Simulation summary

According to DFT (r2SCAN), K₂LaPrO₄ (space group #10) has a m_h* (2° from a) of 1.0 m_e, a b-axis hole effective mass of 1.8 m_e and a hole effective mass m_h* at 2° from the (001) normal of 6.4 m_e. At the DFT (r2SCAN) level, NaCoNbSe₃ (space group #11) shows a b-axis hole effective mass of 0.87 m_e, a m_h* at 3° from [101] of 13 m_e and a m_h* at 15° from [101̄] of 42 m_e. At the DFT (r2SCAN) level, SrCu₂TiS₄ (space group #23) shows an effective mass of holes in the c direction of 0.28 m_e, a b-axis hole effective mass of 0.47 m_e and a m_h* along a of 1.1 m_e. According to DFT (r2SCAN), Hf2CoRhBi2 (space group Pm) has a b-axis hole effective mass of 0.38 m_e, a m_h* (4° from a) of 0.52 m_e and a hole effective mass m_h* at 4° from the (001) normal of 2.4 m_e. At the r2SCAN+rVV10 level, KNaAuSb (space group #38) shows a m_h* along a of 0.77 m_e, a b-axis hole effective mass of 0.92 m_e and an effective mass of holes in the c direction of 1.4 m_e. According to r2SCAN+rVV10, C8H20Cl2N2O3Pt (space group P-1) has a m_h* at 2° from [011] of 13 m_e and a m_h* at 25° from [110] of 24 m_e. At the DFT (r2SCAN) level, Pb₂(CO₃)F₂ (space group #60) shows a b-axis hole effective mass of 1.6 m_e, a m_h* along a of 2.2 m_e and an effective mass of holes in the c direction of 3.8 m_e. According to r2SCAN+rVV10, Na2USnTe4 (space group P2/m) has an effective mass of holes in the c direction of 0.23 m_e, a b-axis hole effective mass of 0.88 m_e and an effective hole mass m_h along the reciprocal axis a* of 1.5 m_e.